Simulation summary

Calculations on interstitial H in a-InGaZnO<sub>4</sub> at a reduced density of 5.24 g/cm³ with DD-PBE0 (remark: a learned potential made the glass; not checked against measurements) yield a SD over sites of the lowest one-hop proton transfer barrier to another O, charge state +1 of 0.31 eV.